compound; symmetry; system; functional; remark; result
Al3Nb; I4/mmm; randomly placed Al vacancies, D022 structure, 12.0 per 100 lattice sites, or 16% of the Al sites, atoms at rest, averaged over directions; PBEsol + Kubo-Greenwood; "not checked against measurements; may be somewhat high, as the method gives the perfect crystal a resistivity too; the host has few or slow carriers, so it may be off severalfold; the lattice partly rebuilt itself on relaxing; a cell changed shape, which a film might not allow; not fully relaxed"; "ρ_res 241 μΩ·cm; ρ_res/c (c = defect concentration) 20 μΩ cm per % of sites"
an isolated pair of neutral He and Nb atoms; -; lowest electronic state found, spin-unrestricted; scalar-relativistic r²SCAN; -; "S² expectation value at an internuclear distance of 0.3 Å 8.75; S² expectation value at an internuclear distance of 0.35 Å 8.75; S² expectation value at an internuclear distance of 0.4 Å 8.75; S² expectation value at an internuclear distance of 0.45 Å 8.75; S² expectation value at an internuclear distance of 0.5 Å 8.75; S² expectation value at an internuclear distance of 0.6 Å 8.75"
Ga-Zn-O in the amorphous phase (Ga:Zn at. ratio 5:1); -; "Ga atom (neighbours O at 1.88, 1.88, 2.03 and 2.06 Å; nearest metal Ga at 2.85 Å; 2.18 Å from the defect) with the most spin in its sphere at an O vacancy holding two H (charge +1; as one H on metal and a hydroxyl; the missing O was bonded to 3 Ga; nearest metals Ga at 1.8 Å, Ga at 1.9 Å, Ga at 2.3 Å, Zn at 2.8 Å and Ga at 3.0 Å)"; LAK on r²SCAN geometries; "a learned potential made the glass; this form is never the stable one in HSE06"; "s-like net spin within the atom's PAW radius 0.150 electrons; p-orbital spin population in the atom's PAW sphere 0.107 electrons; d-orbital spin population in the atom's PAW sphere 0.004 electrons"
intermediate that forms when the F⁻ ion cleaves the Sn–O bond of an aqueous Sn(OH)3-OSn(OH)3 cluster representing SnO2; -; "2 further explicit waters, etchant at 1 mol/L, a path on which the metal first binds the new group; at this point: with the bond whole and a new group other than water on the metal"; ωB97M-V/SMD//B3LYP-D4; -; "Wiberg bond index of the Sn–O bond to the leaving group 0.39; q_IAO(central Sn) 1.98 e; IAO-derived partial atomic charge on the O being displaced -0.87 e; Wiberg bond index of the newly formed Sn–F bond 0.44"
amorphous Si3N4 with 4.3 NH2 and 4.3 NH per nm²; -; reaction AlH3(NMe3) → AlH3* + NMe3 (AlH3(NMe3) = trihydrido(trimethylamine)aluminium), 1.16 nm² cell; optB88-vdW//r²SCAN+rVV10; "r2SCAN+rVV10 missed its lab check on barriers; its edge-sharing tetrahedra may be unusually reactive; one patch of a glass that a learned potential made; the saddle may be that of another motion; the slab has a lower form"; "energy barrier with respect to the adsorbed state 0.38 eV; saddle-point energy relative to the isolated reactants -0.77 eV"
TaAs; I4_1md; freestanding 1.01-nm-diameter nanowire oriented along the [100] direction, 16 atoms per unit cell, composition Ta8As8; RPBE on rescaled r²SCAN geometries; partly reconstructed from the ideal cut; g(EF), electronic density of states per atom at the Fermi level 0.582 states/(eV atom)
Zn-substituted wurtzite Al0.75Sc0.25N, 12.5% on cation sites, with 4.17% of N sites vacant to compensate; -; no applied stress, one quasirandom Al30Sc12Zn6N46 supercell, single-domain homogeneous reversal by way of the h-BN-type structure; DFT-LDA; -; Psp (half the switching charge along c) 100.8 μC cm⁻²
perovskite modification of CaZrO3; -; (001)-oriented film under +1% biaxial strain, space group P21/m, pseudocubic setting with a ≤ b; DFT (PBEsol); the same calculation in PBEsol on the r2SCAN+rVV10 structure missed its lab check; "high-frequency dielectric constant along a 4.71; high-frequency relative permittivity ε∞ in the b direction 4.64; cc component of the high-frequency dielectric tensor ε∞ 4.70"
methylated amorphous SiO2 (a model of SiOCH), with 2.8 Si-CH3 and 1.4 OH per nm², carrying the product of O-H* + RuCp2 → O-Ru(C5H5)* + CpH; -; reaction Ru(C5H5)* + H2 → RuH* + CpH, 1.45 nm² supercell, gas pressure 10 Pa; transition-state theory on rev-vdW-DF2//r²SCAN+rVV10; "not checked against measurements; a lower path may exist; a spin crossing wasn't calculated; its electronic state is in doubt; one patch of a glass that a learned potential made; the product can fall back, so it assumes a further step that takes 1 s; the slab may have a lower form; with estimated vibrations"; "log10 of the site-normalised net rate (s⁻¹) at 150 °C, parallel reactions not considered -11.0; log10 of the site-normalised net rate (s⁻¹) at 250 °C, parallel reactions not considered -11.0; log10 of the site-normalised net rate (s⁻¹) at 350 °C, parallel reactions not considered -11.1; log10 of the site-normalised net rate (s⁻¹) at 450 °C, parallel reactions not considered -11.1"
K adatom on free-standing graphene with a 21.8° tilt grain boundary of pentagon-heptagon pairs; -; -; r²SCAN+rVV10; not checked against measurements; trans-sheet penetration energy barrier measured from the as-landed position 13.76 eV
electron-impact cracking of Ni(OAc)2 gas to Ni(OAc)⁺ + OAc + 2e⁻; -; -; B2GP-PLYP-D3(BJ)//ωB97X-D3(BJ); "not checked against measurements; a ground state's spin is unsure"; 0 K thermochemical threshold energy 12.14 eV
B interstitial inside the layer of free-standing monolayer 2H-WSe2; -; -; rev-vdW-DF2; "the same atoms are lower as another defect; such values missed their lab check"; "E(+/0) - E_VBM 0.48 eV; donor ionization energy (+/0) 1.12 eV; (+1/0) charge transition level relative to the vacuum level -4.83 eV; acceptor ionization energy (0/−) 1.04 eV; E_CBM - E(0/−) 0.56 eV; (0/-1) charge transition level relative to the vacuum level -4.27 eV"